Calculated properties

According to DFT (r2SCAN), Au3 Sn4 [C2/m] has a Fermi-level density of states g(EF) in the presence of SOC of 0.34 per eV per atom.
According to DFT (r2SCAN), Ti5 V1 [Amm2] has a second-order elastic constant C11 of 151 GPa, a second-order elastic constant C12 of 82.2 GPa, a second-order elastic constant C13 of 85.1 GPa, a second-order elastic constant C22 of 132 GPa, a second-order elastic constant C23 of 95.9 GPa and a second-order elastic constant C33 of 155 GPa.
According to DFT (r2SCAN), Mg2 Nb2 O7 [P1̄] has a mean atoms-in-molecules (AIM) basin volume for Mg of 4.9 Å^3, a mean atoms-in-molecules (AIM) basin volume for Nb of 9.9 Å^3 and a mean atoms-in-molecules (AIM) basin volume for O of 15.7 Å^3.
At the r²SCAN+rVV10 level, C₁₁H₁₅N₅S [P1̄] shows a formation energy relative to the convex hull of 181 meV per atom, a cohesive energy (E_coh) of 4.65 eV atom⁻¹ and a density of 1.42 g/cc.